Simulation summary

Task: estimate the DD-PBE0 on HSE06 geometries result for boron on the gallium site adjacent to zinc on the gallium site (B_Ga–Zn_Ga) in wurtzite GaN (charge 0, spin 1/2, about C1 symmetry, nucleus: Ga with 4 N at 1.92 to 1.94 Å, 1.93 Å from the atom with the most spin).
Answer: nuclear quadrupole coupling constant (NQCC) of gallium-69 10.7 MHz and Voronoi spin population of the atom -0.004 electrons